Computed values

SCAN+rVV10 gives La2AsO2 (space group I4/mmm) a formation energy from the elements of -3.00 eV per atom.
DFT (PBEsol) predicts that Hf2Ir (space group I4/mmm) has a mean atomic volume of 18.2 Å³ per atom.
DFT (PBEsol) gives K2CdGeCl6 (space group R3, No. 146) a static dielectric constant ε_0 of 19.6.
DFT (PBEsol) gives Hg2Zn5S5Te2 (space group R3m, No. 160) a lowest optical phonon frequency at Γ (imaginary shown as negative) of 21.05 cm-1.
r2SCAN meta-GGA predicts that NbTa2C2 (space group R-3m, No. 166) has a D_calc of 12.42 g/cm³, a mean distance to the closest neighbouring atom of 2.184 Å, a cell length a of 3.146 Å, a length of lattice vector c of 22.41 Å and an average of the 3 shortest interatomic distances from the Ta site of 2.165 Å.
PBEsol+D3 predicts that aluminium monoselenide (AlSe) (space group R-3m, No. 166) has a mean atomic volume of 24.1 Å³ per atom.
PET-OMAD-S (machine-learned potential) gives In2Al3N5 (space group R-3m, No. 166) (uniaxial ε_[11-20] = +2%, ε_⊥ = 0) a strain energy of 5.110 meV atom⁻¹ and a uniaxial stress σ (positive in tension) of 8.177 GPa.
DFT-LDA gives Cu3Si (space group Pmmm) a D(E) averaged from about 0.2 eV below to about 0.2 eV above E_F of 0.312 states/eV per atom, an average v_F of 8.378 10⁵ m/s, a Drude plasma energy ħω_p averaged over directions of 7.807 eV and a directionally averaged resistivity–mean free path product of 7.931 10⁻¹⁶ Ω m².
TM predicts that CoNi (space group Pm-3m) has a formation energy from the elements of 0.15 eV per atom.
HSE06 hybrid DFT gives CaAl2C2 (space group P-3m1, No. 164) (ε_biax = -2.4% in the (0001) plane) a calculated band gap of 1.60 eV.
r2SCAN meta-GGA predicts that CoSnSi (space group F-43m, No. 216) has a D_calc of 7.160 g/cm³, a mean distance to the closest neighbouring atom of 2.493 Å, a mean bond length at the Si site for 4-fold coordination of 2.493 Å and a mean bond length at the Sn site for 4-fold coordination of 2.493 Å.
BLYP+D3(BJ) gives BeCd3S4 (space group P-43m) (+1% biaxial strain in the (001) plane) a static dielectric constant ε_0 of 9.5.
SevenNet-0 (machine-learned potential) gives AgGa2BiTe2 (space group I-4m2, No. 119) (remark: without LO-TO splitting) an ω_max(Γ) of 180 cm-1.
HSE06 hybrid DFT gives NbZrN (space group P4/nmm) a bulk modulus of 206 GPa.
r2SCAN meta-GGA gives Cr2Ru5Ir (space group I4/mmm, No. 139) (remark: not the ground state; doubtful: the cell and its end members may not have kept one structure) a ΔE_mix vs. Pm-3m CrIr3 and Pm-3m CrRu3 of -1.576 meV atom⁻¹.
r2SCAN meta-GGA gives CaCdV2O7 (space group C2, No. 5) a m_e* of 2.13 mₑ.